Relaxed structures from a DFT study of Si substituting for Ta at the (10-12) twin boundary in WC-type TaN

They can include metastable forms and reference structures, such as a clean host or a free molecule. Learned potentials proposed many of the starting structures, and made any amorphous part.

A periodic cell (N88SiTa87), relaxed in r2SCAN with the first 24 atoms held:
176
Lattice="5.873 5.8473 0 -5.873 5.8473 0 0 0 28.5803" pbc="T T T"
N 0 0.458 0.198
Ta -4.405 4.554 0.207
Ta -1.468 4.554 0.207
Ta 1.468 4.554 0.207
Ta 4.405 4.554 0.207
N -2.937 6.305 0.198
N 0 6.305 0.198
N 2.937 6.305 0.198
N -2.936 3.952 1.612
N 0 3.952 1.612
N 2.936 3.952 1.612
N 0 9.799 1.612
Ta 0 1.854 1.79
Ta -2.937 7.701 1.79
Ta 0 7.701 1.79
Ta 2.937 7.701 1.79
N -4.405 5.144 26.833
N -1.468 5.144 26.833
N 1.468 5.143 26.833
N 4.405 5.144 26.833
Ta -4.405 7.285 27.566
Ta -1.468 7.285 27.566
Ta 1.468 7.285 27.566
Ta 4.405 7.285 27.566
N -4.405 6.349 2.824
N -1.468 6.349 2.824
N 1.468 6.349 2.824
N 4.405 6.349 2.824
Ta -1.468 4.15 3.147
Ta 1.468 4.15 3.147
Ta -1.468 9.998 3.147
Ta 1.468 9.998 3.147
N -0.001 2.715 4.008
N -2.937 8.563 4.007
N 0 8.563 4.007
N 2.937 8.562 4.008
Ta 0 0.55 4.385
Ta -2.937 6.398 4.385
Ta 0 6.398 4.385
Ta 2.937 6.398 4.385
N -4.405 4.947 5.239
N -1.469 4.947 5.239
N 1.467 4.947 5.239
N 4.404 4.947 5.239
Ta -1.468 2.767 5.661
Ta 1.467 2.769 5.659
Ta -1.468 8.617 5.659
Ta 1.469 8.616 5.659
N -0.003 1.32 6.498
N -2.938 7.169 6.495
N 0 7.169 6.495
N 2.938 7.168 6.498
Ta -2.936 4.991 6.909
Ta -0.001 4.991 6.909
Ta 2.936 4.99 6.909
Ta 0 10.837 6.909
N 1.463 3.548 7.749
N -1.469 9.396 7.747
N 1.472 9.395 7.749
N -1.469 3.543 7.752
Ta -4.407 7.211 8.165
Ta -1.469 7.215 8.164
Ta 1.469 7.211 8.165
Ta 4.404 7.203 8.176
N -2.933 5.771 9.004
N -0.005 5.771 9.004
N 2.931 5.764 9.006
N 0.004 11.612 9.006
Ta -2.931 3.582 9.425
Ta -0.007 3.583 9.424
Ta 2.924 3.587 9.422
Ta 0.012 9.435 9.422
N -1.469 2.144 10.248
N 1.465 2.148 10.257
N -1.469 8.01 10.252
N 1.47 7.995 10.257
Ta -4.395 5.804 10.667
Ta -1.469 5.817 10.67
Ta 1.458 5.804 10.667
Ta 4.404 5.761 10.711
N 2.839 4.367 11.437
N 0.097 10.214 11.437
N -2.927 4.377 11.54
N -0.01 4.377 11.539
Ta -0.015 2.204 11.945
Ta 2.95 8.051 11.945
Ta -2.938 8.078 11.964
Ta 0 8.078 11.964
N 4.404 6.654 12.511
N -4.414 6.631 12.566
N -1.469 6.646 12.554
N 1.477 6.631 12.566
Ta -1.469 4.412 13.263
Ta 1.549 4.459 13.272
Ta 1.386 10.306 13.273
Si -1.468 9.742 13.863
N 3.106 5.151 14.406
Ta 4.404 6.963 14.449
N -0.171 10.998 14.406
Ta 1.491 1.533 14.452
N -2.967 5.36 14.456
N 0.03 5.361 14.456
Ta -1.469 7.035 14.545
Ta 1.445 7.379 14.452
N -0.009 1.818 15.872
N -2.928 7.685 15.94
N -0.01 7.685 15.94
N 2.944 7.665 15.872
Ta -2.939 3.949 16.068
Ta 0.002 3.949 16.068
Ta 2.925 3.927 16.15
Ta 0.011 9.774 16.15
N -4.408 5.298 17.116
N -1.469 5.319 17.098
N 1.47 5.298 17.116
N 4.404 5.312 17.123
Ta 1.456 1.645 17.433
Ta -1.469 1.669 17.424
Ta 1.479 7.493 17.433
Ta -1.469 7.515 17.467
N -2.935 3.102 18.288
N -0.003 3.103 18.288
N 2.932 3.106 18.314
N 0.004 8.953 18.314
Ta -2.938 5.27 18.675
Ta 0 5.27 18.675
Ta 2.937 5.277 18.69
Ta -0.002 11.125 18.69
N -4.405 6.731 19.534
N -1.468 6.728 19.541
N 1.469 6.731 19.534
N 4.405 6.735 19.534
Ta -1.469 3.067 19.945
Ta 1.465 3.066 19.952
Ta -1.469 8.918 19.961
Ta 1.47 8.914 19.952
N -2.936 4.523 20.786
N -0.001 4.523 20.786
N 2.935 4.524 20.794
N 0.001 10.372 20.794
Ta -0.001 0.861 21.203
Ta -2.937 6.705 21.201
Ta 0 6.705 21.201
Ta 2.937 6.708 21.203
N -1.468 2.313 22.046
N 1.468 2.312 22.048
N 1.468 8.159 22.048
N -1.468 8.158 22.05
Ta -4.405 4.497 22.456
Ta -1.468 4.497 22.453
Ta 1.468 4.497 22.456
Ta 4.405 4.498 22.458
N 0 0.104 23.295
N -2.937 5.951 23.294
N 0 5.951 23.294
N 2.936 5.952 23.295
Ta 0 2.294 23.719
Ta -2.937 8.141 23.72
Ta 0 8.141 23.72
Ta 2.937 8.142 23.719
N -1.469 3.737 24.549
N 1.468 3.737 24.549
N 1.468 9.585 24.549
N -1.469 9.584 24.55
Ta -4.405 5.934 24.953
Ta -1.468 5.934 24.953
Ta 1.468 5.934 24.954
Ta 4.405 5.935 24.954
N 0 1.528 25.833
N -2.937 7.375 25.833
N 0 7.375 25.833
N 2.936 7.376 25.833
Ta -2.937 3.701 26.25
Ta 0 3.701 26.249
Ta 2.936 3.701 26.25
Ta 0 9.548 26.25

A periodic cell (N88SiTa87), relaxed in r2SCAN with the first 24 atoms held:
176
Lattice="5.873 5.8473 0 -5.873 5.8473 0 0 0 28.5803" pbc="T T T"
N 0 0.458 0.198
Ta -4.405 4.554 0.207
Ta -1.468 4.554 0.207
Ta 1.468 4.554 0.207
Ta 4.405 4.554 0.207
N -2.937 6.305 0.198
N 0 6.305 0.198
N 2.937 6.305 0.198
N -2.936 3.952 1.612
N 0 3.952 1.612
N 2.936 3.952 1.612
N 0 9.799 1.612
Ta 0 1.854 1.79
Ta -2.937 7.701 1.79
Ta 0 7.701 1.79
Ta 2.937 7.701 1.79
N -4.405 5.144 26.833
N -1.468 5.144 26.833
N 1.468 5.143 26.833
N 4.405 5.144 26.833
Ta -4.405 7.285 27.566
Ta -1.468 7.285 27.566
Ta 1.468 7.285 27.566
Ta 4.405 7.285 27.566
N -4.405 6.348 2.831
N -1.468 6.348 2.832
N 1.468 6.348 2.831
N 4.405 6.348 2.83
Ta -1.468 4.15 3.152
Ta 1.468 4.149 3.152
Ta -1.468 9.996 3.153
Ta 1.468 9.996 3.152
N 0 2.715 4.017
N -2.937 8.562 4.018
N 0 8.562 4.018
N 2.936 8.563 4.017
Ta 0 0.549 4.392
Ta -2.936 6.396 4.394
Ta 0 6.396 4.395
Ta 2.936 6.397 4.392
N -4.404 4.945 5.252
N -1.469 4.946 5.254
N 1.467 4.945 5.252
N 4.404 4.944 5.251
Ta -1.468 2.768 5.67
Ta 1.468 2.767 5.671
Ta -1.468 8.612 5.673
Ta 1.469 8.614 5.671
N 0 1.319 6.509
N -2.935 7.164 6.515
N -0.003 7.164 6.515
N 2.936 7.166 6.509
Ta -2.935 4.987 6.928
Ta -0.002 4.987 6.928
Ta 2.935 4.987 6.921
Ta 0 10.835 6.92
N -1.469 3.546 7.775
N 1.465 3.542 7.772
N -1.469 9.384 7.767
N 1.471 9.389 7.772
Ta -4.405 7.207 8.181
Ta -1.469 7.198 8.196
Ta 1.467 7.207 8.181
Ta 4.404 7.212 8.176
N -2.927 5.759 9.043
N -0.01 5.759 9.042
N 2.934 5.761 9.013
N 0.002 11.609 9.013
Ta 2.937 3.572 9.438
Ta -0.001 9.419 9.438
Ta -2.933 3.581 9.455
Ta -0.004 3.581 9.455
N -1.469 2.148 10.272
N 1.472 2.136 10.274
N -1.469 7.972 10.296
N 1.464 7.983 10.273
Ta -4.4 5.786 10.68
Ta 1.463 5.787 10.68
Ta 4.404 5.797 10.659
Ta -1.469 5.8 10.765
N 2.947 4.36 11.521
N -0.011 10.207 11.52
N -2.943 4.358 11.58
N 0.006 4.358 11.58
Ta 0.002 2.181 11.982
Ta -2.942 8.038 11.968
Ta 0.004 8.038 11.968
Ta 2.933 8.028 11.982
N -4.405 6.586 12.557
N 1.468 6.586 12.557
N 4.404 6.597 12.551
N -1.469 6.736 12.878
Ta 4.404 4.462 13.24
Ta 1.517 4.341 13.269
Ta 1.419 10.189 13.269
Ta -1.469 4.535 13.401
Si -1.469 7.955 14.437
N -3.051 5.232 14.469
N 0.113 5.232 14.468
N 2.94 5.369 14.496
Ta -4.385 7.037 14.507
Ta 1.448 7.038 14.507
Ta 4.404 7.158 14.505
N -0.004 11.217 14.496
N -2.838 7.704 15.745
N -0.1 7.703 15.745
N 0.02 1.848 15.894
N 2.915 7.695 15.894
Ta -2.942 3.948 16.084
Ta 0.004 3.948 16.084
Ta 2.939 3.988 16.084
Ta -0.003 9.836 16.084
N -4.402 5.334 17.094
N -1.469 5.311 17.102
N 1.465 5.334 17.094
N 4.404 5.343 17.107
Ta -1.469 1.679 17.432
Ta 1.491 1.682 17.415
Ta -1.469 7.5 17.381
Ta 1.444 7.529 17.415
N -2.944 3.117 18.288
N 0.007 3.117 18.288
N 2.948 3.119 18.255
N -0.012 8.967 18.255
Ta -2.934 5.289 18.663
Ta -0.004 5.289 18.663
Ta 2.933 5.296 18.66
Ta 0.002 11.143 18.661
N -4.403 6.749 19.514
N -1.469 6.747 19.51
N 1.466 6.749 19.514
N 4.404 6.748 19.521
Ta -1.469 3.08 19.94
Ta 1.471 3.08 19.93
Ta -1.469 8.924 19.92
Ta 1.464 8.927 19.93
N -2.938 4.535 20.776
N 0.001 4.535 20.776
N 2.937 4.534 20.771
N -0.001 10.381 20.771
Ta 0.001 0.871 21.187
Ta -2.936 6.718 21.185
Ta -0.001 6.718 21.185
Ta 2.935 6.718 21.187
N -1.468 2.321 22.036
N 1.469 2.322 22.032
N -1.468 8.169 22.029
N 1.467 8.17 22.032
Ta -4.405 4.506 22.442
Ta -1.469 4.506 22.444
Ta 1.468 4.506 22.442
Ta 4.405 4.505 22.44
N 0 0.111 23.284
N -2.937 5.959 23.284
N 0 5.959 23.284
N 2.936 5.958 23.284
Ta 0 2.299 23.709
Ta -2.936 8.147 23.708
Ta 0 8.147 23.708
Ta 2.936 8.147 23.709
N -1.469 3.742 24.542
N 1.468 3.742 24.541
N -1.468 9.59 24.54
N 1.468 9.59 24.541
Ta -4.405 5.938 24.948
Ta -1.468 5.938 24.948
Ta 1.468 5.937 24.948
Ta 4.405 5.937 24.948
N 0 1.53 25.828
N -2.937 7.378 25.828
N 0 7.378 25.828
N 2.936 7.377 25.828
Ta -2.937 3.702 26.245
Ta 0 3.702 26.245
Ta 2.937 3.702 26.244
Ta 0 9.55 26.244

A periodic cell (N88SiTa87), relaxed in r2SCAN with the first 24 atoms held:
176
Lattice="5.873 5.8473 0 -5.873 5.8473 0 0 0 28.5803" pbc="T T T"
N 0 0.458 0.198
Ta -4.405 4.554 0.207
Ta -1.468 4.554 0.207
Ta 1.468 4.554 0.207
Ta 4.405 4.554 0.207
N -2.937 6.305 0.198
N 0 6.305 0.198
N 2.937 6.305 0.198
N -2.936 3.952 1.612
N 0 3.952 1.612
N 2.936 3.952 1.612
N 0 9.799 1.612
Ta 0 1.854 1.79
Ta -2.937 7.701 1.79
Ta 0 7.701 1.79
Ta 2.937 7.701 1.79
N -4.405 5.144 26.833
N -1.468 5.144 26.833
N 1.468 5.143 26.833
N 4.405 5.144 26.833
Ta -4.405 7.285 27.566
Ta -1.468 7.285 27.566
Ta 1.468 7.285 27.566
Ta 4.405 7.285 27.566
N -4.405 6.34 2.819
N -1.468 6.34 2.819
N 1.469 6.339 2.821
N 4.404 6.339 2.821
Ta -1.468 4.139 3.145
Ta 1.468 4.139 3.146
Ta -1.469 9.986 3.146
Ta 1.468 9.986 3.145
N 0 2.699 4.001
N -2.937 8.546 4.001
N 0 8.546 4.001
N 2.936 8.545 4.001
Ta -0.001 0.533 4.38
Ta -2.937 6.381 4.379
Ta 0.001 6.38 4.379
Ta 2.937 6.378 4.383
N -4.406 4.925 5.233
N -1.468 4.925 5.233
N 1.471 4.925 5.238
N 4.401 4.925 5.238
Ta -1.468 2.745 5.653
Ta 1.469 2.746 5.655
Ta -1.469 8.593 5.655
Ta 1.468 8.593 5.653
N -0.003 1.295 6.484
N -2.937 7.144 6.482
N 0.002 7.143 6.484
N 2.936 7.138 6.489
Ta -2.937 4.963 6.899
Ta 0.002 4.961 6.903
Ta 2.936 4.952 6.921
Ta -0.002 10.808 6.903
N -1.47 3.517 7.743
N 1.469 9.365 7.743
N 1.473 3.511 7.758
N -1.474 9.359 7.758
Ta -4.414 7.182 8.152
Ta -1.46 7.182 8.153
Ta 1.471 7.178 8.154
Ta 4.401 7.178 8.154
N -2.937 5.732 8.999
N 0 5.728 8.983
N 2.936 5.73 8.999
N -0.001 11.575 8.983
Ta -2.937 3.547 9.418
Ta -0.004 3.54 9.413
Ta 0.003 9.388 9.413
Ta 2.936 3.504 9.492
N 1.397 2.092 10.166
N -1.398 7.939 10.166
N -1.469 2.115 10.252
N 1.468 7.963 10.252
Ta -4.405 5.788 10.653
Ta -1.469 5.788 10.653
Ta 1.464 5.782 10.651
Ta 4.408 5.782 10.651
N -2.937 4.327 11.51
N -0.006 4.328 11.515
N 2.936 4.486 11.47
N 0.005 10.176 11.515
Ta 0.073 2.161 11.953
Ta -0.074 8.008 11.953
Ta 2.936 8.005 11.951
N 1.432 6.584 12.538
N 4.441 6.584 12.538
N -4.321 6.568 12.552
N -1.553 6.568 12.553
Si -2.936 7.918 12.722
Ta -4.403 4.39 13.231
Ta -1.471 4.39 13.231
Ta 1.51 4.384 13.223
Ta 4.361 4.384 13.223
N -2.937 5.306 14.515
N 0.022 5.334 14.471
N 2.936 5.386 14.48
Ta 1.469 7.117 14.493
Ta 4.404 7.117 14.493
N -0.023 11.182 14.47
Ta -4.407 6.942 14.614
Ta -1.467 6.941 14.614
N -0.005 1.872 15.913
N -2.937 7.707 15.938
N 0.005 7.72 15.913
N 2.936 7.716 15.903
Ta -2.937 3.952 16.096
Ta 0.006 3.972 16.081
Ta 2.936 3.977 16.079
Ta -0.007 9.819 16.081
N 1.468 5.347 17.111
N 4.405 5.346 17.111
N -4.409 5.363 17.091
N -1.465 5.364 17.091
Ta -1.471 1.697 17.445
Ta 1.47 7.544 17.445
Ta 1.466 1.716 17.464
Ta -1.467 7.563 17.464
N -2.937 3.147 18.295
N -0.004 3.148 18.302
N 2.936 3.148 18.307
N 0.004 8.995 18.302
Ta -2.937 5.317 18.672
Ta 0 5.313 18.673
Ta 2.936 5.311 18.674
Ta -0.001 11.161 18.673
N -4.405 6.768 19.539
N -1.468 6.768 19.539
N 1.468 6.768 19.535
N 4.405 6.768 19.535
Ta -1.469 3.104 19.949
Ta 1.469 8.951 19.949
Ta 1.467 3.105 19.956
Ta -1.467 8.953 19.956
N -2.937 4.555 20.787
N -0.001 4.556 20.789
N 2.936 4.556 20.791
N 0.001 10.403 20.789
Ta 0 0.888 21.201
Ta -2.937 6.735 21.201
Ta 0 6.735 21.201
Ta 2.936 6.735 21.2
N -1.469 2.337 22.046
N 1.468 2.337 22.048
N -1.468 8.184 22.048
N 1.468 8.185 22.046
Ta -4.405 4.52 22.455
Ta -1.469 4.52 22.455
Ta 1.468 4.521 22.456
Ta 4.405 4.521 22.456
N 0 0.124 23.295
N -2.937 5.971 23.295
N 0 5.971 23.295
N 2.936 5.971 23.295
Ta 0 2.311 23.719
Ta -2.937 8.158 23.719
Ta 0 8.158 23.719
Ta 2.937 8.158 23.718
N -1.469 3.751 24.548
N 1.468 3.751 24.549
N -1.468 9.598 24.549
N 1.468 9.598 24.548
Ta -4.405 5.946 24.954
Ta -1.468 5.946 24.954
Ta 1.468 5.946 24.955
Ta 4.405 5.946 24.955
N 0 1.536 25.833
N -2.937 7.383 25.833
N 0 7.383 25.833
N 2.937 7.383 25.833
Ta -2.937 3.706 26.249
Ta 0 3.706 26.249
Ta 2.937 3.706 26.25
Ta 0 9.554 26.249

A periodic cell (N88SiTa87), relaxed in r2SCAN with the first 24 atoms held:
176
Lattice="5.873 5.8473 0 -5.873 5.8473 0 0 0 28.5803" pbc="T T T"
N 0 0.458 0.198
Ta -4.405 4.554 0.207
Ta -1.468 4.554 0.207
Ta 1.468 4.554 0.207
Ta 4.405 4.554 0.207
N -2.937 6.305 0.198
N 0 6.305 0.198
N 2.937 6.305 0.198
N -2.936 3.952 1.612
N 0 3.952 1.612
N 2.936 3.952 1.612
N 0 9.799 1.612
Ta 0 1.854 1.79
Ta -2.937 7.701 1.79
Ta 0 7.701 1.79
Ta 2.937 7.701 1.79
N -4.405 5.144 26.833
N -1.468 5.144 26.833
N 1.468 5.143 26.833
N 4.405 5.144 26.833
Ta -4.405 7.285 27.566
Ta -1.468 7.285 27.566
Ta 1.468 7.285 27.566
Ta 4.405 7.285 27.566
N -4.405 6.335 2.819
N -1.468 6.335 2.819
N 1.468 6.335 2.819
N 4.405 6.335 2.819
Ta -1.468 4.135 3.144
Ta 1.468 4.135 3.144
Ta -1.468 9.983 3.144
Ta 1.468 9.983 3.144
N 0 2.693 4.002
N -2.937 8.541 4.002
N 0 8.541 4.002
N 2.936 8.541 4.001
Ta 0 0.527 4.378
Ta -2.936 6.375 4.378
Ta 0 6.375 4.378
Ta 2.937 6.375 4.378
N -4.405 4.918 5.236
N -1.469 4.918 5.236
N 1.468 4.918 5.236
N 4.404 4.918 5.236
Ta -1.468 2.738 5.652
Ta 1.468 2.738 5.652
Ta -1.468 8.585 5.652
Ta 1.468 8.585 5.652
N 0 1.285 6.49
N -2.937 7.132 6.49
N -0.001 7.132 6.49
N 2.936 7.132 6.49
Ta -2.937 4.952 6.9
Ta 0 4.952 6.901
Ta 2.936 4.952 6.901
Ta 0 10.799 6.901
N -1.468 3.503 7.747
N 1.468 3.502 7.749
N -1.469 9.349 7.749
N 1.467 9.35 7.747
Ta -4.404 7.166 8.155
Ta -1.469 7.166 8.155
Ta 1.467 7.168 8.153
Ta 4.405 7.168 8.153
N -2.937 5.714 8.994
N -0.001 5.715 8.994
N 2.936 5.717 8.992
N 0 11.563 8.994
Ta -2.937 3.527 9.417
Ta 0.001 3.527 9.418
Ta 2.936 3.527 9.42
Ta -0.002 9.375 9.419
N -1.465 2.089 10.249
N 1.465 7.937 10.249
N 1.473 2.085 10.256
N -1.473 7.933 10.256
Ta 1.469 5.745 10.646
Ta 4.403 5.745 10.647
Ta -4.405 5.738 10.651
Ta -1.469 5.738 10.65
N -2.936 4.298 11.524
N 0.003 4.303 11.524
N 2.937 4.311 11.523
N -0.003 10.15 11.524
Ta 0.005 2.131 11.958
Ta -2.937 7.973 11.967
Ta -0.007 7.979 11.958
Ta 2.936 7.976 11.952
N -4.405 6.528 12.533
N -1.469 6.528 12.533
N 1.46 6.547 12.534
N 4.413 6.547 12.534
Ta 1.472 4.433 13.237
Ta 4.4 4.433 13.237
Ta -4.4 4.39 13.254
Ta -1.473 4.39 13.253
N -2.937 5.36 14.491
N 0.011 5.393 14.488
N 2.936 5.461 14.476
Ta -4.415 7.021 14.512
Ta -1.459 7.02 14.512
Ta 1.477 7.124 14.507
Ta 4.395 7.125 14.507
N -0.011 11.24 14.488
Si 2.935 3.698 15.399
N 0.057 1.936 15.902
N -2.937 7.706 15.87
N -0.058 7.783 15.902
N 2.936 7.763 15.91
Ta -2.937 4.004 16.094
Ta 0.067 4.062 16.091
Ta -0.067 9.909 16.092
N -4.406 5.384 17.105
N -1.467 5.384 17.105
N 1.382 5.444 17.153
N 4.491 5.444 17.153
Ta -1.445 1.738 17.438
Ta 1.444 7.585 17.438
Ta 1.494 1.732 17.467
Ta -1.494 7.579 17.467
N -2.937 3.165 18.295
N 0.016 3.168 18.298
N -0.017 9.015 18.298
N 2.936 3.1 18.411
Ta 2.936 5.294 18.591
Ta -2.937 5.331 18.678
Ta -0.013 5.339 18.689
Ta 0.012 11.186 18.689
N -4.406 6.783 19.545
N -1.467 6.783 19.545
N 1.475 6.779 19.523
N 4.398 6.779 19.523
Ta -1.47 3.11 19.951
Ta 1.475 3.11 19.967
Ta -1.476 8.958 19.967
Ta 1.47 8.957 19.95
N -2.936 4.56 20.79
N -0.001 4.564 20.798
N 2.936 4.566 20.783
N 0.001 10.411 20.798
Ta -0.003 0.894 21.205
Ta -2.937 6.738 21.211
Ta 0.003 6.741 21.205
Ta 2.936 6.732 21.182
N -1.472 2.341 22.044
N 1.472 8.188 22.044
N 1.468 2.341 22.054
N -1.468 8.189 22.054
Ta -4.405 4.524 22.457
Ta -1.468 4.524 22.457
Ta 1.469 4.527 22.457
Ta 4.404 4.527 22.457
N 0 0.127 23.297
N -2.937 5.973 23.299
N 0 5.975 23.298
N 2.936 5.976 23.29
Ta 0 2.314 23.72
Ta -2.936 8.162 23.722
Ta 0 8.162 23.72
Ta 2.937 8.159 23.715
N -1.469 3.752 24.549
N 1.469 9.599 24.549
N 1.468 3.754 24.55
N -1.468 9.601 24.55
Ta -4.405 5.948 24.956
Ta -1.468 5.948 24.956
Ta 1.469 5.948 24.955
Ta 4.404 5.948 24.955
N 0 1.537 25.834
N -2.937 7.384 25.834
N 0 7.384 25.834
N 2.936 7.384 25.832
Ta -2.937 3.707 26.249
Ta 0 3.707 26.25
Ta 2.937 3.708 26.251
Ta 0 9.555 26.25

A periodic cell (N88SiTa87), relaxed in r2SCAN with the first 24 atoms held:
176
Lattice="5.873 5.8473 0 -5.873 5.8473 0 0 0 28.5803" pbc="T T T"
N 0 0.458 0.198
Ta -4.405 4.554 0.207
Ta -1.468 4.554 0.207
Ta 1.468 4.554 0.207
Ta 4.405 4.554 0.207
N -2.937 6.305 0.198
N 0 6.305 0.198
N 2.937 6.305 0.198
N -2.936 3.952 1.612
N 0 3.952 1.612
N 2.936 3.952 1.612
N 0 9.799 1.612
Ta 0 1.854 1.79
Ta -2.937 7.701 1.79
Ta 0 7.701 1.79
Ta 2.937 7.701 1.79
N -4.405 5.144 26.833
N -1.468 5.144 26.833
N 1.468 5.143 26.833
N 4.405 5.144 26.833
Ta -4.405 7.285 27.566
Ta -1.468 7.285 27.566
Ta 1.468 7.285 27.566
Ta 4.405 7.285 27.566
N -4.405 6.337 2.822
N -1.468 6.337 2.822
N 1.468 6.337 2.822
N 4.405 6.337 2.822
Ta -1.468 4.137 3.147
Ta 1.468 4.137 3.147
Ta -1.468 9.985 3.147
Ta 1.468 9.984 3.147
N 0 2.697 4.007
N -2.937 8.544 4.006
N 0 8.544 4.006
N 2.936 8.544 4.007
Ta 0 0.53 4.383
Ta -2.936 6.377 4.383
Ta 0 6.377 4.383
Ta 2.937 6.378 4.383
N -4.405 4.922 5.242
N -1.469 4.921 5.242
N 1.468 4.922 5.242
N 4.404 4.922 5.242
Ta -1.468 2.741 5.659
Ta 1.468 2.742 5.658
Ta -1.468 8.589 5.657
Ta 1.468 8.589 5.658
N -0.001 1.289 6.498
N -2.937 7.136 6.497
N 0 7.136 6.497
N 2.937 7.136 6.498
Ta -2.937 4.956 6.909
Ta 0 4.956 6.909
Ta 2.936 4.957 6.908
Ta 0 10.804 6.908
N -1.469 3.506 7.758
N 1.467 3.507 7.756
N -1.469 9.355 7.754
N 1.469 9.354 7.756
Ta -4.406 7.17 8.164
Ta -1.469 7.171 8.161
Ta 1.469 7.17 8.164
Ta 4.404 7.171 8.166
N -2.938 5.72 9.004
N 0.001 5.72 9.004
N 2.936 5.721 9.007
N 0 11.569 9.007
Ta -2.937 3.532 9.43
Ta 0 3.533 9.43
Ta 2.935 3.535 9.424
Ta 0 9.383 9.424
N -1.469 7.943 10.249
N -1.469 2.096 10.265
N 1.462 2.093 10.259
N 1.474 7.941 10.259
Ta -4.407 5.746 10.67
Ta -1.469 5.742 10.657
Ta 1.47 5.746 10.67
Ta 4.404 5.748 10.669
N 2.941 4.307 11.546
N -0.005 10.154 11.546
N -2.939 4.312 11.556
N 0.002 4.312 11.556
Ta -2.948 7.982 11.937
Ta 0.01 7.982 11.937
Ta -0.004 2.142 11.97
Ta 2.939 7.989 11.971
N -1.469 6.548 12.521
N 4.404 6.55 12.558
N -4.413 6.551 12.557
N 1.476 6.551 12.557
Ta -1.469 4.414 13.295
Ta 1.484 4.399 13.29
Ta 4.404 4.405 13.278
Ta 1.451 10.247 13.29
Ta -1.469 7.268 14.389
N -2.941 5.382 14.481
N 0.003 5.383 14.482
N 2.939 5.383 14.514
Ta -4.368 7.132 14.514
Ta 1.431 7.131 14.514
Ta 4.405 7.113 14.53
N -0.003 11.231 14.514
N 0.024 1.866 15.923
N 2.912 7.714 15.923
N -2.808 7.733 15.954
N -0.127 7.734 15.952
Ta -2.975 3.96 16.067
Ta 0.038 3.96 16.068
Ta 2.898 4 16.108
Ta 0.038 9.848 16.108
N -1.469 5.276 17.029
N -4.384 5.373 17.11
N 1.447 5.373 17.11
N 4.404 5.36 17.116
Si -1.467 7.039 17.055
Ta -1.469 1.715 17.439
Ta 1.531 1.732 17.46
Ta 1.405 7.579 17.46
N -2.935 3.16 18.292
N -0.002 3.16 18.292
N 2.869 3.237 18.33
N 0.066 9.084 18.33
Ta -2.92 5.335 18.687
Ta -0.018 5.335 18.687
Ta 2.919 5.334 18.675
Ta 0.017 11.182 18.675
N -4.396 6.784 19.529
N 1.46 6.784 19.529
N 4.404 6.788 19.531
N -1.469 6.741 19.645
Ta -1.469 3.114 19.946
Ta 1.464 3.128 19.946
Ta -1.469 8.93 19.872
Ta 1.471 8.975 19.946
N -2.938 4.561 20.791
N 0 4.561 20.791
N 2.94 4.561 20.774
N -0.004 10.408 20.774
Ta -0.001 0.896 21.197
Ta -2.93 6.742 21.204
Ta -0.007 6.742 21.204
Ta 2.937 6.743 21.197
N -1.468 2.342 22.045
N 1.467 2.347 22.048
N -1.469 8.194 22.031
N 1.469 8.194 22.048
Ta 4.404 4.518 22.434
Ta -4.407 4.525 22.453
Ta -1.468 4.523 22.459
Ta 1.47 4.525 22.453
N -0.003 0.125 23.29
N -2.937 5.975 23.298
N 0 5.975 23.298
N 2.939 5.972 23.29
Ta 0.001 2.314 23.716
Ta -2.936 8.162 23.714
Ta 0 8.162 23.714
Ta 2.936 8.161 23.716
N -1.469 3.751 24.549
N 1.468 3.753 24.548
N -1.468 9.602 24.542
N 1.468 9.6 24.548
Ta 4.405 5.945 24.95
Ta -4.405 5.948 24.953
Ta -1.468 5.948 24.954
Ta 1.469 5.948 24.953
N -0.001 1.536 25.832
N -2.937 7.384 25.833
N 0 7.384 25.833
N 2.937 7.383 25.832
Ta -2.937 3.707 26.249
Ta 0 3.706 26.249
Ta 2.937 3.707 26.248
Ta 0 9.554 26.248
